DFT results

[r2SCAN] Mg₅In₆Bi in Immm, orthorhombic: electronic density of states at the Fermi level N(EF) = 0.41 per eV per atom
[r2SCAN] Ca₂YPt₂ in P4/mbm, tetragonal: electronic density of states at the Fermi level N(EF) = 0.71 per eV per atom
[r2SCAN] Pd₂CuAl₃ in P4/mmm, tetragonal: electronic density of states at the Fermi level N(EF) = 0.26 per eV per atom
[r2SCAN] Ca₇Sn₂GeN₂ in Cmmm, orthorhombic: electronic density of states at the Fermi level N(EF) = 0.079 per eV per atom
[r2SCAN] Ti₃Zn₂Ga in Cmmm, orthorhombic: electronic density of states at the Fermi level N(EF) = 0.43 per eV per atom
[r2SCAN] Ta4GaC2P in P-6m2: electronic density of states at the Fermi level N(EF) = 0.31 per eV per atom
[r2SCAN] Y₂CuAuGe₂ in P3m1, trigonal: electronic density of states at the Fermi level N(EF) = 0.14 per eV per atom
[r2SCAN] Li₃Pu₃TaS₈ in R-3m, rhombohedral: electronic density of states at the Fermi level N(EF) = 0.48 per eV per atom
[r2SCAN] La₂Cu₃In in Fmmm, orthorhombic: electronic density of states at the Fermi level N(EF) = 0.91 per eV per atom
[r2SCAN+rVV10] Mg5BiSb2 in Immm: electronic density of states at the Fermi level N(EF) = 0.21 per eV per atom
[r2SCAN] Sr₄Au₅Ge₃ in Cm, monoclinic: electronic density of states at the Fermi level N(EF) = 0.27 per eV per atom
[r2SCAN] Sc₂CoAgC in P4/mmm, tetragonal: electronic density of states at the Fermi level N(EF) = 0.35 per eV per atom
[r2SCAN] Ti5Mn4Pt in P4/mmm: electronic density of states at the Fermi level N(EF) = 0.48 per eV per atom
[r2SCAN] ZnGa₁₂Al₆ in R-3, rhombohedral: electronic density of states at the Fermi level N(EF) = 0.39 per eV per atom
[r2SCAN] La2NbIr4Si3 in P-4m2: electronic density of states at the Fermi level N(EF) = 0.67 per eV per atom
[r2SCAN] Y5Ru in C2/m: electronic density of states at the Fermi level N(EF) = 0.75 per eV per atom
[r2SCAN] SrZn2Ga2 in I4/mmm: electronic density of states at the Fermi level N(EF) = 0.35 per eV per atom
[r2SCAN] Sr₂Ag₄Zn₃ in Fmmm, orthorhombic: electronic density of states at the Fermi level N(EF) = 0.43 per eV per atom
[r2SCAN] LaRh₂Al₃ in Cmcm, orthorhombic: electronic density of states at the Fermi level N(EF) = 0.45 per eV per atom
[r2SCAN] LaMgCuAu in F-43m, cubic: electronic density of states at the Fermi level N(EF) = 0.89 per eV per atom
[r2SCAN] VW₅Cr₄ in P4/mmm, tetragonal: electronic density of states at the Fermi level N(EF) = 0.53 per eV per atom
[r2SCAN] Pd₅GeAs in P4/mmm, tetragonal: electronic density of states at the Fermi level N(EF) = 0.41 per eV per atom
[r2SCAN] Ca₂Zn₃Ga₄Ge in P-4m2, tetragonal: electronic density of states at the Fermi level N(EF) = 0.22 per eV per atom
[r2SCAN] BaAgSi in P2₁3, cubic: electronic density of states at the Fermi level N(EF) = 0.36 per eV per atom
[r2SCAN] WNi₆Cu in P4/mmm, tetragonal: electronic density of states at the Fermi level N(EF) = 0.60 per eV per atom
[r2SCAN] Ni₃IrGa in P2₁/c, monoclinic: electronic density of states at the Fermi level N(EF) = 0.79 per eV per atom
[r2SCAN] LaFe₄Zn₈ in I4/mmm, tetragonal: electronic density of states at the Fermi level N(EF) = 0.50 per eV per atom
[r2SCAN] Fe₃Co₄ in Cm, monoclinic: electronic density of states at the Fermi level N(EF) = 0.64 per eV per atom
[r2SCAN] La₂Fe₄Sb₅ in Cm, monoclinic: electronic density of states at the Fermi level N(EF) = 0.45 per eV per atom
[r2SCAN] Pd₃PtCu₁₂ in P4/mmm, tetragonal: electronic density of states at the Fermi level N(EF) = 0.39 per eV per atom
[r2SCAN] ScMgCu₁₀ in Pmmm, orthorhombic: electronic density of states at the Fermi level N(EF) = 0.42 per eV per atom
[r2SCAN] Rh₃Ge₂ in P-3m1, trigonal: electronic density of states at the Fermi level N(EF) = 0.27 per eV per atom